Relaxed structures from a DFT study of F on O's site next to Sn on Si's site in SiO2 (P3221)

They can include metastable forms, forms that only their symmetry keeps from distorting, and reference structures, such as a clean host or a free molecule. Many lattices were held, and may come from another functional. Learned potentials proposed many of the starting structures, and made any amorphous part.

A supercell with the defect (1 F, 47 O, 23 Si and 1 Sn atoms, net moment 1 μB), relaxed in r2SCAN:
72
Lattice="0 -8.5203 -5.416 0 8.5203 -5.416 9.8384 0 -5.416" pbc="T T T"
O 8.03 0.608 -13.784
O 6.178 -1.17 -13.208
O 8.648 3.133 -13.237
Si 9.647 -4.193 -12.824
Si 7.136 -0.023 -12.605
Si 9.575 4.261 -12.561
O 8.714 -3.159 -11.991
O 6.197 1.108 -11.95
O 8.671 5.402 -11.886
O 3.274 -0.637 -11.533
O 8.112 -0.641 -11.474
O 5.729 3.612 -11.385
Si 3.745 -2.041 -10.889
Si 8.644 -2.026 -10.848
Si 6.322 2.231 -10.797
Si 8.643 6.625 -10.825
O 7.864 2.444 -10.374
O 3.235 2.2 -10.326
O 7.686 -6.011 -10.179
O 5.195 -1.86 -10.217
O 2.69 -2.494 -9.758
O 7.671 -2.516 -9.654
O 7.689 6.168 -9.601
O 0.267 1.685 -9.53
O 5.578 1.704 -9.453
Si 1.239 -2.132 -9.155
Si 8.753 1.998 -9.094
Si 8.634 -6.545 -8.973
Si 6.207 -2.259 -9.023
Si 4.04 1.854 -8.976
Si 6.205 6.263 -8.986
O 0.502 -3.469 -8.672
O 8.208 0.63 -8.438
O 5.754 4.838 -8.379
O 5.746 -3.604 -8.27
O 3.461 0.516 -8.28
O 6.244 -1.05 -7.956
O 8.684 3.161 -7.978
O 3.917 -5.413 -7.87
O 1.399 -1.095 -7.927
O 3.904 3.05 -7.875
Si 7.202 0.069 -7.304
Si 2.367 -0.018 -7.216
Si 4.793 4.233 -7.225
Si 4.81 -4.292 -7.15
O 6.294 1.232 -6.654
O 3.801 5.371 -6.651
F 1.375 -7.453 -6.608
O 1.014 -4.788 -6.557
O 1.468 1.178 -6.61
O 3.81 -3.204 -6.497
O 8.067 -0.578 -6.113
O 0.767 3.635 -6.073
O 3.161 -0.697 -5.983
O 5.692 3.685 -6
Si 3.719 -2.065 -5.36
Si 1.364 2.28 -5.431
Si 6.24 2.279 -5.424
O 0.292 6.997 -4.901
Sn 1.491 -5.407 -4.768
O 0.276 -1.769 -4.805
O 2.821 2.57 -4.8
O 5.171 -1.799 -4.723
O 5.24 1.713 -4.284
O 2.694 -2.585 -4.204
O 0.415 1.753 -4.228
Si 1.233 -2.228 -3.595
Si 3.799 2.022 -3.633
O 3.216 0.653 -3.004
O 0.634 -3.569 -2.909
O 1.343 -1.102 -2.465
Si 2.337 -0.005 -1.836

A supercell with the defect (1 F, 47 O, 23 Si and 1 Sn atoms, net moment 1 μB), relaxed in HSE06:
72
Lattice="0 -8.5203 -5.416 0 8.5203 -5.416 9.8384 0 -5.416" pbc="T T T"
O 8.034 0.624 -13.779
O 6.189 -1.158 -13.22
O 8.65 3.143 -13.237
Si 9.656 -4.195 -12.814
Si 7.147 -0.022 -12.608
Si 9.582 4.261 -12.561
O 8.719 -3.174 -11.978
O 6.213 1.099 -11.938
O 8.687 5.398 -11.879
O 8.126 -0.653 -11.493
O 3.278 -0.646 -11.544
O 5.729 3.601 -11.393
Si 3.738 -2.045 -10.889
Si 8.64 -2.032 -10.85
Si 6.323 2.229 -10.795
Si 8.64 6.622 -10.827
O 7.857 2.454 -10.362
O 3.218 2.195 -10.309
O 7.669 -6.002 -10.165
O 5.176 -1.862 -10.201
O 2.672 -2.493 -9.772
O 7.655 -2.509 -9.667
O 7.674 6.168 -9.617
O 0.253 1.712 -9.54
O 5.571 1.708 -9.459
Si 1.233 -2.124 -9.152
Si 8.754 2.004 -9.094
Si 8.627 -6.53 -8.972
Si 6.202 -2.251 -9.023
Si 4.041 1.859 -8.972
Si 6.201 6.268 -8.985
O 0.507 -3.456 -8.65
O 8.211 0.639 -8.437
O 5.761 4.851 -8.364
O 5.757 -3.591 -8.258
O 3.474 0.527 -8.264
O 6.251 -1.04 -7.964
O 8.7 3.162 -7.98
O 3.935 -5.407 -7.885
O 1.412 -1.082 -7.936
O 3.913 3.062 -7.883
Si 7.21 0.071 -7.308
Si 4.819 -4.292 -7.153
Si 2.378 -0.018 -7.214
Si 4.798 4.236 -7.223
O 6.311 1.231 -6.65
F 1.379 -7.468 -6.617
O 1.481 1.171 -6.602
O 3.807 5.366 -6.644
O 1.014 -4.792 -6.543
O 3.82 -3.212 -6.495
O 8.074 -0.588 -6.128
O 0.771 3.624 -6.082
O 3.164 -0.712 -5.99
O 5.69 3.677 -6.004
Si 3.715 -2.076 -5.363
Si 1.363 2.275 -5.431
Si 6.236 2.276 -5.426
O 0.276 7.001 -4.885
Sn 1.49 -5.403 -4.764
O 0.263 -1.774 -4.794
O 2.809 2.573 -4.789
O 5.153 -1.804 -4.709
O 5.226 1.705 -4.303
O 2.678 -2.601 -4.224
O 0.406 1.75 -4.241
Si 1.231 -2.235 -3.6
Si 3.798 2.024 -3.637
O 3.223 0.661 -2.999
O 0.64 -3.572 -2.906
O 1.362 -1.107 -2.479
Si 2.345 -0.01 -1.843

A supercell with the defect (1 F, 47 O, 23 Si and 1 Sn atoms, net moment 1 μB), relaxed in PBEsol:
72
Lattice="0 -8.5203 -5.416 0 8.5203 -5.416 9.8384 0 -5.416" pbc="T T T"
O 8.024 0.584 -13.817
O 6.164 -1.183 -13.192
O 8.627 3.112 -13.219
Si 9.652 -4.195 -12.804
Si 7.131 -0.02 -12.611
Si 9.565 4.254 -12.564
O 8.691 -3.148 -12.003
O 6.195 1.131 -11.968
O 8.662 5.42 -11.914
O 3.264 -0.613 -11.506
O 8.117 -0.614 -11.464
O 5.724 3.637 -11.368
Si 3.746 -2.034 -10.887
Si 8.646 -2.014 -10.85
Si 6.324 2.244 -10.793
Si 8.648 6.632 -10.826
O 7.872 2.476 -10.363
O 3.244 2.216 -10.342
O 7.703 -5.995 -10.196
O 5.211 -1.847 -10.231
O 2.706 -2.516 -9.741
O 7.69 -2.513 -9.636
O 7.703 6.154 -9.592
O 0.284 1.675 -9.525
O 5.587 1.689 -9.445
Si 1.24 -2.151 -9.152
Si 8.756 1.99 -9.083
Si 8.637 -6.552 -8.981
Si 6.209 -2.268 -9.022
Si 4.036 1.848 -8.979
Si 6.207 6.254 -8.985
O 0.49 -3.5 -8.691
O 8.2 0.6 -8.46
O 5.754 4.815 -8.392
O 5.747 -3.639 -8.3
O 3.456 0.492 -8.297
O 3.9 -5.438 -7.853
O 1.382 -1.12 -7.905
O 6.221 -1.073 -7.925
O 3.884 3.037 -7.858
O 8.697 3.124 -7.925
Si 7.191 0.066 -7.304
Si 4.802 -4.298 -7.157
Si 2.356 -0.022 -7.218
Si 4.783 4.233 -7.225
O 6.278 1.247 -6.674
O 3.785 5.389 -6.672
F 1.356 -7.431 -6.644
O 1.447 1.187 -6.632
O 1.046 -4.727 -6.517
O 3.801 -3.182 -6.535
O 8.066 -0.552 -6.092
O 0.77 3.655 -6.064
O 3.152 -0.676 -5.961
O 5.681 3.704 -5.98
Si 3.721 -2.063 -5.368
Si 1.364 2.281 -5.434
Si 6.242 2.285 -5.425
O 0.309 7.002 -4.91
O 0.294 -1.751 -4.822
O 2.834 2.572 -4.813
Sn 1.5 -5.379 -4.724
O 5.182 -1.792 -4.734
O 5.257 1.694 -4.273
O 2.704 -2.618 -4.206
O 0.424 1.738 -4.222
Si 1.237 -2.239 -3.604
Si 3.802 2.004 -3.635
O 3.216 0.618 -3.026
O 0.625 -3.605 -2.947
O 1.335 -1.135 -2.441
Si 2.326 -0.007 -1.835

A supercell with the defect (1 F, 47 O, 23 Si and 1 Sn atoms, net moment 1 μB), relaxed in RPBE:
72
Lattice="0 -8.5203 -5.416 0 8.5203 -5.416 9.8384 0 -5.416" pbc="T T T"
O 7.995 0.566 -13.84
O 6.144 -1.197 -13.171
O 8.636 3.09 -13.216
Si 9.644 -4.193 -12.792
Si 7.115 -0.018 -12.61
Si 9.561 4.254 -12.568
O 8.659 -3.13 -12.03
O 6.18 1.145 -11.971
O 8.638 5.414 -11.921
O 3.237 -0.607 -11.485
O 8.121 -0.585 -11.459
O 5.728 3.659 -11.365
Si 3.744 -2.032 -10.878
Si 8.648 -2 -10.862
Si 6.325 2.257 -10.789
Si 8.653 6.624 -10.821
O 3.264 2.21 -10.363
O 7.877 2.494 -10.352
O 7.723 -5.976 -10.212
O 5.222 -1.826 -10.237
O 2.729 -2.537 -9.71
O 7.706 -2.51 -9.633
O 7.712 6.144 -9.576
O 0.281 1.613 -9.533
O 5.595 1.686 -9.435
Si 1.246 -2.175 -9.143
Si 8.759 1.981 -9.071
Si 8.637 -6.573 -8.99
Si 6.215 -2.274 -9.024
Si 4.035 1.837 -8.984
Si 6.205 6.253 -8.983
O 0.492 -3.536 -8.702
O 8.203 0.576 -8.464
O 5.736 4.803 -8.413
O 5.752 -3.667 -8.331
O 3.44 0.471 -8.319
O 1.361 -1.143 -7.886
O 6.219 -1.098 -7.897
O 3.862 3.026 -7.853
O 8.701 3.095 -7.886
O 3.874 -5.434 -7.844
Si 7.194 0.055 -7.292
Si 4.799 -4.291 -7.166
Si 2.34 -0.025 -7.221
Si 4.769 4.23 -7.229
F 1.332 -7.413 -6.679
O 1.422 1.193 -6.651
O 6.27 1.237 -6.667
O 3.768 5.391 -6.672
O 3.808 -3.148 -6.561
O 1.048 -4.66 -6.477
O 8.085 -0.541 -6.074
O 0.783 3.674 -6.063
O 5.684 3.713 -5.984
O 3.152 -0.645 -5.949
Si 3.731 -2.042 -5.374
Si 1.365 2.285 -5.439
Si 6.25 2.292 -5.425
O 0.31 -1.739 -4.852
O 0.329 6.981 -4.918
O 2.846 2.567 -4.826
Sn 1.497 -5.403 -4.701
O 5.199 -1.764 -4.746
O 5.277 1.701 -4.254
O 2.72 -2.615 -4.203
O 0.432 1.732 -4.218
Si 1.239 -2.233 -3.619
Si 3.806 2.002 -3.631
O 0.613 -3.6 -2.962
O 3.233 0.601 -3.025
O 1.316 -1.13 -2.447
Si 2.316 -0.006 -1.839
